Calculated properties

clean (111) facet of Cu, reaction Ru(acac)2(CO)2 → Ru(acac)(CO)2* + acac* (Ru(acac)2(CO)2 = bis(acetylacetonato)dicarbonylruthenium), 1.48 nm² cell by optB88-vdW//r2SCAN+rVV10 (remark: r2SCAN+rVV10 missed its lab check on barriers; a higher saddle may lie on the way; the adsorbed molecule has a nearly broken bond) => activation barrier (from the adsorbed state) 0.25 eV
clean (110) facet of W, MoCl5 adsorbed on a full inhibitor layer of butylsilane (bound by SiH3(nBu) → SiC4H11* + ½ H2; 4.7 per nm²), less one molecule per cell,, 1.48 nm² cell by r2SCAN+rVV10 (remark: the adsorbed precursor is ionized, so this holds only at about one per cell; the reference layer relaxed to a lower form) => shortest distance from the molecule's Cl to an inhibitor's H 2.60 Å, height of the precursor's Mo above the undisturbed layer's top heavy atom -0.3 Å, net Bader charge of the adsorbed molecule -0.83 e
bare TiN(100), reaction RuO4 → RuO3* + O* at a full inhibitor layer of acetic acid (bound by AcOH → C2H3O2* + ½ H2; 5.6 per nm²), less one molecule per cell,, 1.78 nm² cell by r2SCAN+rVV10 (remark: not checked against measurements; its electronic state is in doubt) => reaction energy (from the separated reactants to the adsorbed products) -4.48 eV
amorphous HfO2 surface bearing 6.7 OH groups per nm², reaction GaCl3 → GaCl2* + Cl* at a full inhibitor layer of (dimethylamino)trimethylsilane (bound by SiMe3(NMe2) + H* → SiC3H9* + C2H7N; 2.5 per nm²), 1.19 nm² cell, gas at 10 Pa by transition-state theory on ωB97M-V//r2SCAN+rVV10 (remark: not checked against measurements; one patch of a glass that a learned potential made; the product can fall back, so it assumes a further step that takes 1 s; with estimated vibrations) => log10 of the net rate per site in s⁻¹, ignoring competing reactions (150 °C) -14.3, log10 of the net rate per site in s⁻¹, ignoring competing reactions (250 °C) -11.5, log10 of the net rate per site in s⁻¹, ignoring competing reactions (350 °C) -9.6
H-passivated Ge(100)-2×1 with each dimer atom bonded to one H, Si2H6 adsorbed, 1.28 nm² cell by transition-state theory on ωB97M-V//r2SCAN+rVV10 (remark: not checked against measurements) => Arrhenius activation energy of molecular desorption (250 °C) 0.40 eV, log10 of the rate constant of molecular desorption in s⁻¹ (150 °C) 10.7, log10 of the rate constant of molecular desorption in s⁻¹ (250 °C) 11.7, log10 of the rate constant of molecular desorption in s⁻¹ (350 °C) 12.3, log10 of the rate constant of molecular desorption in s⁻¹ (450 °C) 12.7
a-Al2O3 (F coverage: 7.2 nm⁻²), reaction F* + HfCl4 → Cl* + HfFCl3 at a full inhibitor layer of (dimethylamino)trimethylsilane (bound by SiMe3(NMe2) → SiMe3(NMe2)*; 0.9 per nm²), 1.11 nm² cell, gas at 10 Pa by transition-state theory on rev-vdW-DF2//r2SCAN+rVV10 (remark: not checked against measurements; from a constrained structure, not a true saddle; one patch of a glass that a learned potential made; the slab has a lower form; with estimated vibrations) => Arrhenius activation energy of the reaction from the adsorbed state (250 °C) 0.69 eV, log10 of the rate constant of the reaction from the adsorbed state in s⁻¹ (250 °C) 6.5, log10 of the reverse rate constant in s⁻¹ (250 °C) 6.6, log10 of the reaction probability per collision (250 °C) -0.9
bare C54-TiSi2(001), H2 adsorbed on a full inhibitor layer of butanethiol (bound by BuSH → C4H9S* + H*; 5.1 per nm²), 1.57 nm² cell by RPBE//r2SCAN+rVV10 (remark: r2SCAN+rVV10 missed its lab check on layers' densities and losses; the slab has a lower form) => molecular adsorption energy (negative if bound) 0.01 eV
(110)-oriented silicon terminated with one hydrogen per topmost surface atom, reaction Si-H* + GeCl4 → Si-Cl* + GeHCl3, 1.25 nm² cell, gas at 10 Pa by transition-state theory on optB88-vdW//r2SCAN+rVV10 (remark: r2SCAN+rVV10 missed its lab check on sticking probabilities) => log10 of the net rate per site in s⁻¹, ignoring competing reactions (150 °C) -14.9, log10 of the net rate per site in s⁻¹, ignoring competing reactions (250 °C) -12.0, log10 of the net rate per site in s⁻¹, ignoring competing reactions (350 °C) -10.0, log10 of the net rate per site in s⁻¹, ignoring competing reactions (450 °C) -8.5
clean (10-10) facet of Ru, reaction Hf(NMe2)4 → C8H23HfN4* + H* (by C-H scission; Hf(NMe2)4 = tetrakis(dimethylamido)hafnium) at a full inhibitor layer of (dimethylamino)trimethylsilane (bound by SiMe3(NMe2) → SiC5H14N* + ½ H2; 2.2 per nm²), less one molecule per cell,, 0.92 nm² cell, gas at 10 Pa by transition-state theory on rev-vdW-DF2//r2SCAN+rVV10 (remark: not checked against measurements; its electronic state is in doubt; r2SCAN+rVV10's magnetism here may be an artefact; with estimated vibrations) => log10 of the reverse rate constant in s⁻¹ (250 °C) 4.4, log10 of the reaction probability per collision (250 °C) -4.1
bare Co(0001), reaction Ru(tmm)(CO)3 → C7H5O3Ru* + H* (by C-H scission; Ru(tmm)(CO)3 = tricarbonyl(trimethylenemethane)ruthenium) at a full inhibitor layer of butylphosphonic acid (bound by BuPO3H2 → PC4H10O3* + ½ H2; 5.4 per nm²), 1.47 nm² cell by optB88-vdW//r2SCAN+rVV10 (remark: not checked against measurements; from a constrained structure, not a true saddle; the inhibitors move aside, over an unknown barrier) => transition-state energy (relative to the separated reactants) 7.72 eV, activation barrier (from the adsorbed state) 8.18 eV, shift of the transition-state energy by the inhibitor (inhibited less uninhibited surface, each at its best site) 9.69 eV
clean (110) facet of Mo, MoO2Cl2 adsorbed on a full inhibitor layer of pinacolborane (bound by HBpin → BC6H12O2* + ½ H2; 2.6 per nm²), 1.54 nm² cell by transition-state theory on rev-vdW-DF2//r2SCAN+rVV10 (remark: not checked against measurements; its electronic state is in doubt; the adsorbed precursor is ionized, so this holds only at about one per cell; with estimated vibrations) => Arrhenius activation energy of molecular desorption (400 °C) 0.77 eV, log10 of the rate constant of molecular desorption in s⁻¹ (250 °C) 9.0, log10 of the rate constant of molecular desorption in s⁻¹ (400 °C) 10.7, log10 of the rate constant of molecular desorption in s⁻¹ (550 °C) 11.7
disordered RuO2 layer on Ru(0001), with 3.8 OH per nm² (a model of ruthenium's native oxide), reaction C4H9S* + H2O → BuSH + OH* at a full inhibitor layer of butanethiol (bound by BuSH + OH* → C4H9S* + H2O; 3.8 per nm²), 1.57 nm² cell, gas at 10 Pa by transition-state theory on r2SCAN+rVV10 (remark: this method missed its lab check on layers' densities and losses; one patch of a glass that a learned potential made) => Arrhenius activation energy of desorption of the gaseous product (250 °C) 0.84 eV, log10 of the prefactor of desorption of the gaseous product in s⁻¹ (250 °C) 18.8, log10 of the rate constant of desorption of the gaseous product in s⁻¹ (250 °C) 10.7
OH/H-terminated Si0.5Ge0.5(100) (Si-OH and Ge-H on every dimer, alternating from side to side along the row), reaction Ru(EtCp)2 → Ru(EtCp)* + EtCp* (with further changes of bonds, opening one of the surface's Si-Ge bonds; Ru(EtCp)2 = bis(ethylcyclopentadienyl)ruthenium), 1.22 nm² cell by rev-vdW-DF2//r2SCAN+rVV10 (remark: not checked against measurements; one random arrangement of the alloy) => reaction energy (from the separated reactants to the adsorbed products) 0.75 eV
amorphous SiO2 surface bearing 4.1 OH groups per nm², reaction CoCp(CO)2 → Co(C5H5)(CO)* + CO (CoCp(CO)2 = dicarbonyl(cyclopentadienyl)cobalt) at a full inhibitor layer of acetic acid (bound by AcOH + OH* → C2H3O2* + H2O; 3.4 per nm²), 1.45 nm² cell, gas at 10 Pa by transition-state theory on HSE06-D3(BJ)//r2SCAN+rVV10 (remark: not checked against measurements; from a constrained structure, not a true saddle; one patch of a glass that a learned potential made; the slab has a lower form; with estimated vibrations) => log10 of the rate constant of the reaction from the adsorbed state in s⁻¹ (250 °C) -7.6
bare cubic-phase TaN(100) with a distortion, inhibitor layer of bis(dimethylamino)dimethylsilane (bound by SiMe2(NMe2)2 → SiC4H12N* + C2H6N*), 1.54 nm² cell by optB88-vdW//r2SCAN+rVV10 (remark: r2SCAN+rVV10 missed its lab check on layers' densities and losses; its electronic state is in doubt) => reaction energy per added molecule (from 0 to 0.6 per nm²) -2.48 eV
bare NiSi(010) slab cut from the Pnma cell with b as its shortest edge, reaction Ru(dmbd)(CO)3 → Ru(dmbd)(CO)2* + CO* (Ru(dmbd)(CO)3 = tricarbonyl(2,3-dimethylbutadiene)ruthenium), 1.13 nm² cell, gas at 10 Pa by transition-state theory on rev-vdW-DF2//r2SCAN+rVV10 (remark: this method missed its lab check on sticking probabilities; a lower, reacted state exists; the slab has a lower form) => log10 of the reverse rate constant in s⁻¹ (250 °C) 6.6
hydroxylated (-111) surface of monoclinic ZrO2, with 4.5 bridging OH groups per nm², reaction O-H* + MoO2Cl2 → O-MoO2Cl* + HCl at a full inhibitor layer of butanethiol (bound by BuSH + OH* → C4H9S* + H2O; 3.0 per nm²), 1.33 nm² cell, gas at 10 Pa by transition-state theory on HSE06-D3(BJ)//r2SCAN+rVV10 (remark: not checked against measurements; from a constrained structure, not a true saddle; the products lie above the transition state; the separated products may be too high; with estimated vibrations) => log10 of the net rate per site in s⁻¹, ignoring competing reactions (250 °C) 2.6, log10 of the net rate per site in s⁻¹, ignoring competing reactions (400 °C) 4.1, log10 of the net rate per site in s⁻¹, ignoring competing reactions (550 °C) 4.1
4H-SiC(0001):H (one Si–H bond per topmost Si), tetrakis(tert-butoxo)hafnium adsorbed, 1.56 nm² cell by r2SCAN+rVV10 (remark: on the hexagonally stacked one of this polytype's two terraces) => change in the cell's dipole moment on adsorption (positive if its positive end points outward) 0.02 e Å, zero-point correction to the adsorption energy 0.01 eV, harmonic entropy of adsorption (250 °C, 1 bar) -211 J/(mol K)
amorphous WO3 with 4.1 OH per nm² (a model of tungsten's native oxide), carrying the product of O-H* + Ru(cymene)(chd) → O-Ru(chd)(cymene·H)*, reaction Ru(chd)(cymene·H)* + H2 → RuH(chd)* + cymene·H2 (with further changes of bonds), 1.46 nm² cell by HSE06-D3(BJ)//r2SCAN+rVV10 (remark: not checked against measurements; a lower path may exist; one patch of a glass that a learned potential made) => activation barrier (from the adsorbed state) 1.04 eV, transition-state energy (relative to the separated reactants) 0.96 eV
native oxide of Co metal (wurtzite CoO(0001) model, 5.7 bridging OH groups per nm²), reaction Ru(tmm)(CO)3 → Ru(tmm)(CO)2* + CO (Ru(tmm)(CO)3 = tricarbonyl(trimethylenemethane)ruthenium) at a full inhibitor layer of ethanol (bound by EtOH + OH* → C2H5O* + H2O; 5.7 per nm²), 1.40 nm² cell, gas at 10 Pa by transition-state theory on rev-vdW-DF2//r2SCAN+rVV10 (remark: not checked against measurements; from a constrained structure, not a true saddle; the inhibitors move aside, over an unknown barrier; this method nearly closes the oxide's gap; with estimated vibrations) => log10 of the rate constant of the reaction from the adsorbed state in s⁻¹ (250 °C) -25.7
amorphous Ta2O5 surface bearing 4.7 OH groups per nm², reaction MoCl5 → MoCl4* + Cl* at a full inhibitor layer of trimethoxy(propyl)silane (bound by Si(nPr)(OMe)3 + H* → SiC5H13O2* + CH4O; 1.6 per nm²), less one molecule per cell,, 1.27 nm² cell by HSE06-D3(BJ)//r2SCAN+rVV10 (remark: not checked against measurements; in the adsorbed product the ligand only bridges to the surface; one patch of a glass that a learned potential made; the slab has a lower form) => reaction energy (from the separated reactants to the adsorbed products) -1.49 eV
amorphous Si3N4 with 4.3×10¹⁴ cm⁻² NH2 and 4.3×10¹⁴ cm⁻² NH, reaction N-H* + Ni(dmap)2 → N-Ni(dmap)* + Hdmap (Ni(dmap)2 = bis(1-dimethylamino-2-propoxo)nickel), 2.33 nm² cell by r2SCAN+rVV10 (remark: its edge-sharing tetrahedra may be unusually reactive; one patch of a glass that a learned potential made; the slab has a lower form) => length of the new Ni-N bond in the product 1.77 Å
Cu2O(100) with 5.6 bridging OH per nm² (a model of copper's native oxide), carrying the product of O-H* + MoO2Br2 → O-MoO2Br* + HBr, reaction MoO2Br* + H2 → MoHOBr(OH)*, 1.43 nm² cell by optB88-vdW//r2SCAN+rVV10 (remark: not checked against measurements; the path was followed in a higher electronic state) => reaction energy (from the separated reactants to the adsorbed products) 0.47 eV
bare Ru(0001) versus amorphous TiO2 with 4.1 OH per nm², initial uptake of (ethylcyclopentadienyl)(pyrrolyl)ruthenium with no inhibitor, precursor at 10 Pa by transition-state theory on rev-vdW-DF2//r2SCAN+rVV10 (no better than guessing on published processes) (remark: this method missed its lab check on sticking probabilities; first steps on ideal surfaces, not a film's selectivity; one patch of a glass that a learned potential made; the limits are for a further step that takes 1 s or no time; this approach missed its lab check on selectivity; uptake on Ru(0001) may be too high) => upper limit of log10 of the uptake rate on Ru(0001) over that on TiO2 (250 °C) 1.0